Simulation summary

hexagonal KCdP in P6$_3$/mmc | r2SCAN | formation energy: -0.47 eV/atom
cubic V$_6$GeAs in Pm$\bar{3}$ | PBEsol | formation energy: -0.46 eV/atom